Computed values

At the LDA level, a neutral Pb-site vacancy in rock-salt lead polonide (Po-rich limit, 32-atom supercell) shows a formation energy of 1.3 eV.
At the LDA level, a neutral P vacancy (next to 4 Ga) in Ga7AlN6P2 (space group Pm) (32-atom cell, from the pure elements) (remark: doubtful: it includes the strain energy of another functional's geometry) shows a formation energy of 1.5 eV.